Experimentally, unstrained Fe3Ge (hexagonal D0_19 (ε), P63/mmc) has a saturation moment per atom of 1.65 μB (0 K). With r2SCAN, we obtain for D019 Fe3Ge (-1.2% uniaxial strain along [0001]) a net moment of 1.90 μB/atom.